a shorted capacitor of wurtzite AlN (0001) between Pt(111) electrodes, 8 cation planes thick, fcc Pt strained to fit the film, abrupt single-domain model, with 1/3 H added for each outermost cation at its top interface, at the top electrode / PBEsol on r2SCAN+rVV10 geometries (remark: the same calculation in r2SCAN+rVV10 missed its lab check; an electrode reconstructed; includes any change in the interface's bonding) / change in the interfacial barrier E<sub>C</sub> − E<sub>F</sub> on ferroelectric switching (P away from minus toward the electrode) 0.02 eV
(001)-oriented polar orthorhombic Hf<sub>0.5</sub>Zr<sub>0.5</sub>O<sub>2</sub> (space group Pca2_1) between short-circuited titanium-terminated TiN(111) electrodes, 8 cation planes thick, ordered alloy, rock-salt TiN strained to fit the film, abrupt single-domain model, polarization counted from cubic fluorite, with 1/2 O removed and 1/2 F added for each outermost cation at its top interface, at the top electrode / PBEsol on r2SCAN+rVV10 geometries (remark: the same calculation in r2SCAN+rVV10 missed its lab check; includes any change in the interface's bonding) / change in the interfacial barrier E<sub>C</sub> − E<sub>F</sub> on ferroelectric switching (P away from minus toward the electrode) 0.12 eV
wurtzite-phase Al<sub>0.67</sub>Sc<sub>0.33</sub>N (0001) layer between two grounded Ti-terminated TiN (111) contacts, 8 cation planes thick, ordered alloy with zigzag chains of the rarer cation, rock-salt TiN strained to fit the film, abrupt single-domain model, with Mo in place of the metal of the electrode's first plane at its top interface, at the bottom electrode / LDA on r2SCAN+rVV10 geometries (remark: the same calculation in r2SCAN+rVV10 missed its lab check; the electrode is strained by up to 5.6%; an electrode reconstructed; includes any change in the interface's bonding) / change in the interfacial barrier E<sub>C</sub> − E<sub>F</sub> on ferroelectric switching (P away from minus toward the electrode) -0.89 eV
wurtzite-structured Al<sub>0.67</sub>Sc<sub>0.33</sub>N(0001) thin film with ruthenium (0001) top and bottom electrodes shorted together, 8 cation planes thick, ordered alloy with zigzag chains of the rarer cation, hcp Ru strained to fit the film, abrupt single-domain model, with 1/3 N added for each outermost cation at its top interface, at the top electrode / RPBE on r2SCAN+rVV10 geometries (remark: the same calculation in r2SCAN+rVV10 missed its lab check; includes any change in the interface's bonding) / change in the interfacial barrier E<sub>C</sub> − E<sub>F</sub> on ferroelectric switching (P away from minus toward the electrode) 0.07 eV
short-circuited RuAl/PbTiO<sub>3</sub>/RuAl (001) heterostructure with Ru-terminated RuAl and with PbTiO<sub>3</sub> in the tetragonal P4mm phase, 16 cation planes thick, ending in TiO2 below and PbO above, CsCl-type RuAl strained to fit the film, abrupt single-domain model, at the top electrode / TASK on r2SCAN+rVV10 geometries (remark: the same calculation in r2SCAN+rVV10 missed its lab check; the electrode is strained by up to 8.0%; carriers spilled into the film in r2SCAN+rVV10, so barriers and fields reflect a pinned band edge, not the interface; includes any change in the interface's bonding) / change in the interfacial barrier E<sub>C</sub> − E<sub>F</sub> on ferroelectric switching (P away from minus toward the electrode) -0.22 eV
wurtzite-structured Al<sub>0.75</sub>Y<sub>0.25</sub>N(0001) thin film with zirconium (0001) top and bottom electrodes shorted together, 8 cation planes thick, ordered alloy with zigzag chains of the rarer cation, hcp Zr strained to fit the film, single domain / r2SCAN+rVV10 (remark: this method missed its lab check; an interface reacted; a band edge is near the Fermi level in r2SCAN+rVV10, so carriers may spill into the film; includes any change in the interface's bonding) / change in the interfacial barrier E<sub>C</sub> − E<sub>F</sub> on ferroelectric switching (P away from minus toward the electrode) -1.23 eV / λ<sub>eff</sub> of the electrode/film interface -0.045 angstrom
short-circuited Nb(110)/ZrO<sub>2</sub>(001)/Nb(110) capacitor with a polar Pca2_1 film, 8 cation planes thick, bcc Nb strained to fit the film, abrupt single-domain model, polarization counted from cubic fluorite / TASK on r2SCAN+rVV10 geometries (remark: the same calculation in r2SCAN+rVV10 missed its lab check; includes any change in the interface's bonding) / change in the interfacial barrier E<sub>C</sub> − E<sub>F</sub> on ferroelectric switching (P away from minus toward the electrode) 0.29 eV
tetragonal BaTiO<sub>3</sub>(001) thin film (space group P4mm) with platinum (001) top and bottom electrodes shorted together, 17 cation planes thick, ending in BaO, at -3% biaxial strain, fcc Pt strained to fit the film, abrupt single-domain model / PBEsol with a finer k-mesh on r2SCAN+rVV10 geometries (remark: the same calculation in r2SCAN+rVV10 missed its lab check; includes any change in the interface's bonding) / change in the interfacial barrier E<sub>C</sub> − E<sub>F</sub> on ferroelectric switching (P away from minus toward the electrode) -0.33 eV